Calculated properties

[r2SCAN] Ru segregated at the Σ7 (321)[-111] symmetric tilt grain boundary in fcc Rh, energetically preferred site, 0.81 nm² of boundary area per solute atom: shortest Ru-Rh distance from the solute = 2.46 Å, Bader charge of the Ru solute = 0.24 e, Hirshfeld magnetic moment of the Ru solute = 0.00 μB, Voronoi volume of the Ru solute = 13.6 Å³